First-principles data

| Crystal | Symmetry | Method | ΔE_f [eV/atom] |
|---|---|---|---|
| Zn2Fe3CrO8 | R-3m, no. 166 | r2SCAN+U | -1.84 |
| Tm(OH)3 | P1, no. 1 | optB86b-vdW | -2.04 |